formula  space group  case  theory  remark  result
amorphous In-Ga-Zn oxide (In:Ga:Zn = 3:1:1)  -  In atom (bonded to 5 O; 3.69 Å from the defect) at an O vacancy holding one H (charge -1; as H on metal; the missing O was bonded to 2 In and 2 Zn; nearest metals Zn at 1.9 Å, In at 2.2 Å, In at 2.3 Å, Zn at 2.3 Å and Zn at 3.0 Å)  LAK on r2SCAN geometries  such values missed their lab check, which had only other elements; a learned potential made the glass; it may ionize in a larger cell; metals trap two of the electrons, and in HSE06 such forms are almost never as stable as charge +1  quadrupole coupling constant C_Q of ¹¹⁵In 146 MHz
gaseous CH2NH2  -  name: aminomethyl radical  binary-encounter-Bethe (BEB) theory on G0W0 levels//ωB97X-D3(BJ)  not checked against measurements  total ionisation cross section σ_ion for 50 eV electrons 5.59 Å²; total ionisation cross section σ_ion for 70 eV electrons 5.91 Å²; total ionisation cross section σ_ion for 100 eV electrons 5.74 Å²; total ionisation cross section σ_ion for 200 eV electrons 4.56 Å²; total ionisation cross section σ_ion for 500 eV electrons 2.67 Å²; total ionisation cross section σ_ion for 1000 eV electrons 1.62 Å²
zinc-blende ZnS  F-43m  Ge on Zn's site, net spin 1 μB at charge +1 and 0 μB at charge 0  HSE  such values missed their lab check  Franck–Condon relaxation energy in charge state +1 after a vertical transition from charge state 0 0.60 eV; Huang-Rhys parameter for charge state +1, from the relaxed geometry of charge state 0 18; effective phonon energy at charge +1, +1/0 configuration coordinate 31 meV; Franck–Condon relaxation energy in charge state 0 after a vertical transition from charge state +1 0.66 eV; Huang-Rhys parameter for charge state 0, from the relaxed geometry of charge state +1 21; effective phonon energy at charge 0, +1/0 configuration coordinate 30 meV
surface reaction NH_ad → H_ad + N_ad on Mo(321) in the presence of 14.4 coadsorbed NH per nm²  -  supercell area of 1.11 nm²  optB88-vdW//rev-vdW-DF2  not checked against measurements; the layer rearranges into a higher form than its reference, and a lower one may exist; the search may have missed a lower arrangement of the layer  reaction energy relative to isolated adsorbed species, without coadsorbate interactions -0.52 eV